DFT results

## CaCu5-type lanthanum pentanickel(21-30) slab [P6/mmm, hexagonal]
r2SCAN results
surface energy: 1.91 J/m2

## Y<sub>8</sub>Sc<sub>7</sub>InO<sub>24</sub>(1-10) slab [P-1, triclinic]
r2SCAN results
surface energy: 1.45 J/m2

## Mn3Sn2 [Pnma], (201) surface
r2SCAN results
surface energy: 1.04 J/m2

## Ba<sub>2</sub>ThO<sub>4</sub>(110) slab [Pbam, orthorhombic]
r2SCAN results
surface energy: 0.73 J/m2